Computed values

When an ordered monolayer of the silanetriol C10H7F17O3Si (O-H* + R-Si(OH)3 → O-Si(OH)2R* + H2O, R = 1H,1H,2H,2H-perfluorodecyl) on hydroxylated rutile SnO2(110), with 4.7 terminal OH and 4.7 bridging OH per nm² (grafting density 3.11 molecules/nm², 2 per simulation cell) is calculated with r2SCAN+rVV10 on rev-vdW-DF2 geometries (remark: this kind of calculation missed its lab check; sensitive to the slab's thickness; such changes were mostly too negative; the silanes aren't cross-linked), the surface-dipole contribution to the work function change on coating (vacuum-level step, no band bending) is 1.09 eV.